At the r2SCAN with HSE06 band edges level, interstitial F in anatase TiO2 (I41/amd) shows a transition level above valence band (+3/+2) of 0.33 eV.
According to HSE06, the Mg–Sr complex (Mg_Al–Sr_La) in rhombohedral LaAlO3 (remark: the host may rearrange around Mg_Al–Sr_La(+1); a level of Mg_Al–Sr_La may be missing) has a transition level above valence band (+1/0) of 0.18 eV and a transition level below conduction band (+1/0) of 5.28 eV.
At the DD-RSH-CAM level, I on Se's site in BiSiSe3 (R-3) shows a transition level above valence band (+1/-1) of 1.06 eV and a transition level below conduction band (+1/-1) of 0.34 eV.
According to HSE06, a Te-on-Se antisite (Te_Se) in Ge2TeSe (No. 160) (remark: further charges may be stable) has a transition level above valence band (0/-2) of 0.34 eV and a transition level below conduction band (0/-2) of 0.11 eV.
At the HSE06 level, a vacant Ca site (Va_Ca) in CaAl2SiO6 (No. 9) (remark: further charges may be stable) shows a transition level above valence band (+2/+1) of 0.46 eV and a transition level above valence band (+1/-1) of 0.78 eV.
According to HSE06, an O atom occupying a Cl lattice site (O_Cl) in AgAuCl4 (No. 15) (8f lattice site located at 0.12, 0.02, 0.41) has a transition level above valence band (+1/0) of 0.09 eV and a transition level below conduction band (+1/0) of 1.68 eV.
At the HSE06 level, Nd on Cu's site in Cu2MgSnTe4 (I-4) (site 2c at 0 0.5 0.25) (remark: further charges may be stable; 4f levels left out) shows a transition level above valence band (+2/0) of 0.35 eV and a transition level below conduction band (+2/0) of 0.36 eV.
At the HSE06 level, a Bi-on-F antisite (Bi_F) in Ca2BiF (No. 14) shows a transition level above valence band (+2/+1) of 0.12 eV, a transition level below conduction band (+2/+1) of 1.44 eV, a transition level above valence band (+1/0) of 0.25 eV, a transition level below conduction band (+1/0) of 1.31 eV, a transition level above valence band (0/-1) of 1.32 eV and a transition level below conduction band (0/-1) of 0.24 eV.
According to HSE06, Sn on In's site in Cu2In2TeS3 (C2) (remark: further charges may be stable) has a transition level above valence band (+1/-1) of 0.89 eV and a transition level below conduction band (+1/-1) of 0.15 eV.
According to r2SCAN+rVV10 with HSE06 band edges, a vacant Sn site (Va_Sn) in SnGe7Te8 (No. 160) (remark: Its formation energy is below zero at every Fermi level, so either the crystal takes up this defect in bulk, or a competing phase that would limit it isn't listed) has a transition level above valence band (0/-1) of 0.00 eV, a transition level below conduction band (0/-1) of 0.55 eV, a transition level above valence band (-1/-2) of 0.00 eV and a transition level below conduction band (-1/-2) of 0.55 eV.
According to r2SCAN with HSE06 band edges, a H interstitial (H_i) in MgCd3O4 (No. 47) has a transition level above valence band (+1/0) of 1.28 eV.
According to r2SCAN with HSE06 band edges, C on O's site in Pb(OH)I (Pnma) has a transition level above valence band (+4/+3) of 0.19 eV.